Computed values

BHOC(CF$_3$)(CHC(CF$_3$)(O)) on Rh(211) was studied in rev-vdW-DF2 (remark: some starts fell apart, so it may be short-lived), where its longest O-C bond length within the adsorbate equals 1.47 Å, its longest C-C bond length within the adsorbate equals 1.54 Å and its longest C-F bond length within the adsorbate equals 1.36 Å.

BH$_2$OC(CF$_3$)(CHC(CF$_3$)(O)) on Ir(211) was studied in rev-vdW-DF2 (remark: a bond is so stretched that an adsorbate may be little more than its pieces; some starts fell apart, so it may be short-lived), where its longest O-C bond length within the adsorbate equals 1.40 Å, its longest C-C bond length within the adsorbate equals 1.54 Å and its longest C-F bond length within the adsorbate equals 1.36 Å.

Within rev-vdW-DF2, Al(hfac)(CH3)2 adsorbed on Ru(0001) (hfac: hexafluoroacetylacetonate) (remark: some starts fell apart, so it may be short-lived) is found to have a longest O-C bond length within the adsorbate of 1.43 Å, a longest C-C bond length within the adsorbate of 1.53 Å and a longest C-F bond length within the adsorbate of 1.38 Å.